1. MgAu5As (P4/mmm, tetragonal): r2SCAN meta-GGA Re εr at 633 nm wavelength -16, ε2 at 633 nm 12
2. LaPtPO (P4/nmm, tetragonal): r2SCAN meta-GGA Re εr at 633 nm wavelength 4.4, ε2 at 633 nm 0.70
3. Sc2Rh5ZnSi2 (P4/mbm): r2SCAN meta-GGA Re εr at 633 nm wavelength -2.8, ε2 at 633 nm 19
4. CaPd5Bi2 (I4/mmm, tetragonal): r2SCAN meta-GGA Re εr at 633 nm wavelength -8.3, ε2 at 633 nm 23